SG4 predicts that AgBiSF₂ (Cmcm) has a calculated lowest direct band-gap energy E_dir of 2.702 eV.
HISS+SOC predicts that the LiBaGaP₂(001) surface (C2/m) (8.3 Å film) has a calculated lowest direct band-gap energy E_dir of 1.712 eV.
GGA-PBEsol predicts that the (010) surface of BaZn2Sb2 (Pnma) (4.5 Å film) has a calculated lowest direct band-gap energy E_dir of 0.940 eV.
WC gives the Y₂SSeH₂(112̄0) surface (P3̄m1) (9.4 Å film) a calculated lowest direct band-gap energy E_dir of 1.896 eV.
HSE06 hybrid DFT predicts that the AgZnGaS₃(010) surface (Cm) (5.7 Å film) has a calculated lowest direct band-gap energy E_dir of 2.991 eV.
HSE06 hybrid DFT predicts that the Sn₂GeSi(100) surface (Ama2) (8.5 Å film, hydrogen-capped) has a calculated lowest direct band-gap energy E_dir of 1.593 eV.
GGA-PBEsol predicts that the (110) surface of B2NP (Pmc21) (12.5 Å film) has a calculated lowest direct band-gap energy E_dir of 1.147 eV.
rev-vdW-DF2 predicts that YI₃ (R3̄) has a calculated lowest direct band-gap energy E_dir of 2.894 eV.
GGA-PBEsol predicts that the Fr₂RbNbTe₄(100) surface (I4̄2m) (13.8 Å film) (remark: doubtful: the cells may differ in a second way, such as a distortion that only some of them made, so their differences needn't come from the stated change) has a calculated lowest direct band-gap energy E_dir of 1.103 eV.
HISS+SOC predicts that BaScCuTe₃ (P2₁/m) has a calculated lowest direct band-gap energy E_dir of 0.961 eV and a hole eff. mass (directional harmonic avg.) of 0.353 m0.
HSE06 hybrid DFT gives the MgPb₄S₂Se₃(112̄0) surface (R3m) (4.2 Å film) (remark: doubtful: the cells may differ in a second way, such as a distortion that only some of them made, so their differences needn't come from the stated change) a calculated lowest direct band-gap energy E_dir of 2.720 eV.
r2SCAN+D3(BJ) predicts that Li₂SeI₆ (R3̄) has a calculated lowest direct band-gap energy E_dir of 1.799 eV.
HSEsol predicts that the CuGaOS(110) surface (P2₁/c) (8.9 Å film) has a calculated lowest direct band-gap energy E_dir of 2.322 eV.
GGA-PBEsol predicts that the Mg₂Cd₃SSe₄(112̄0) surface (R3m) (6.3 Å film) has a calculated lowest direct band-gap energy E_dir of 1.930 eV.
mTASK gives the Li₂PtF₆(100) surface (P4₂/mnm) (4.6 Å film) a calculated lowest direct band-gap energy E_dir of 1.986 eV.
HISS+SOC predicts that the A-type La₂O₃(101̄1) surface (5.9 Å film) has a calculated lowest direct band-gap energy E_dir of 3.304 eV. Measurements on La2O3 (C-form, Ia-3) find an optical gap of 5.6 eV (film, onset of strong absorption, UV absorption edge).